First-principles data

According to r²SCAN, the (111) surface of Pd5Cu2Ga (space group P4/mmm) has a work function of 4.7 eV.
At the r²SCAN level, the (211) surface of Co2TaAl (space group Fm-3m) shows a work function of 4.1 eV.